Calculated properties

Formula, System, Theory, Remark, Tensile (+) or compressive (−) surface stress along the cell's 6.69 Å axis [N/m], "Surface stress ⊥ 6.69 Å cell edge (+ tensile, − compressive) [N/m]", Magnitude of the shear component of the surface stress along the 6.69 Å axis [N/m]
freestanding (-111)-oriented monoclinic HfO2 (P21/c) thin film with a thickness of 5 cation layers, "clean surface, 1×2 supercell", r2SCAN+rVV10, not checked against measurements, 3.95, 2.41, 0.09